compound, system, functional, remark, Cl–Zr bond length [Å], vertical offset Δz from the highest non-H atom of the pre-adsorption surface [Å]
"fluorinated wurtzite ZnO(10-10), with 11.9 F per nm²", "Cl atom (in Cl3Zr; bonded to Zr) of reacted ZrCl4 (split into Cl3F2Zr (with F2 from the slab, on O and Zn) and Cl (on Zn)), coverage 0.75 per nm²", r²SCAN+rVV10, "the surface is metastable, as it has a lower form; other products may be lower", 2.34, 2.6